Calculated properties

formula & symmetry & system & theory & remark & surface energy per unit area [J/m2] \\
\hline
LaPt$_2$SnP (110) surface & P4/nmm & 6.7 Å thick layer & HISS & doubtful: it includes the strain energy of another functional's geometry & 1.1 \\
CuSiAsS & R3m & (11-20) surface, 3.8 Å film & r2SCAN & - & 0.5 \\
Ag$_4$Cu (001) surface & Cmcm & 4.0 Å thick layer & PBEsol & - & 1.2 \\
ScO & R-3m & (11-20) surface, 4.9 Å film & MACE-MPA-0+D3(BJ) (machine-learned potential) & - & 1.1 \\
Ag$_2$AlTe$_3$ (010) surface & Cc & 19.9 Å thick layer & LDA & doubtful: it includes the strain energy of another functional's geometry & 0.5 \\
NbFeGe & Pnma & (010) surface, 7.6 Å film & r2SCAN & - & 1.7 \\
La$_5$Ag$_4$ (010) surface & C2/m & 4.0 Å thick layer & vdW-DF-cx & doubtful: it includes the strain energy of another functional's geometry & 1.2 \\
MgScPt & Pnma & (001) surface, 8.3 Å film & PET-MAD-S 1.6 (machine-learned potential) & - & 1.3 \\
Cs$_4$RbCuSb$_2$ (10$\bar{1}$0) surface & R$\bar{3}$m & 9.1 Å thick layer & PET-OMAD-S (machine-learned potential) & - & 0.2 \\
FeNiB$_2$ (010) surface & P2$_1$/m & 7.5 Å thick layer & PBEsol & - & 3.2 \\
BaZnIn4 & Cmcm & (110) surface, 4.5 Å film & HSE06 & doubtful: it includes the strain energy of another functional's geometry & 0.6 \\
Ta4Ir & I4/m & (101) surface, 9.0 Å film & PET-OMAD-S (machine-learned potential) & - & 3.0 \\